{"compound": "AlSiTe", "space_group": "R-3m, No. 166", "system": "two-dimensional crystal, 2 layers thick", "method": "EV93", "me* [m0]": 0.39}
{"compound": "CaLa2HfO6", "space_group": "R3", "system": "V substituting for Hf, 1 in 4", "method": "GGA-PBEsol", "total magnetic moment per cell [μB]": 1, "maximum atom-resolved spin moment [μB]": 0.762}